First-principles data

bare amorphous HfO2, reaction [C6H5N]H* + Ru(EtCp)2 → [C6H5N]Ru(EtCp)* + EtCpH (Ru(EtCp)2 = bis(ethylcyclopentadienyl)ruthenium) at a full inhibitor layer of aniline (bound by aniline → C6H6N* + H*; 1.7 per nm²), 1.19 nm² cell, gas at 10 Pa by transition-state theory on ωB97M-V//r²SCAN+rVV10 (remark: not checked against measurements; crowded by its periodic images; one patch of a glass that a learned potential made; with estimated vibrations) -> log10 of the site-normalized net reaction rate in s⁻¹ at 150 °C, with competing channels neglected -33.3, log10 of the site-normalized net reaction rate in s⁻¹ at 250 °C, with competing channels neglected -27.0, log10 of the site-normalized net reaction rate in s⁻¹ at 350 °C, with competing channels neglected -22.7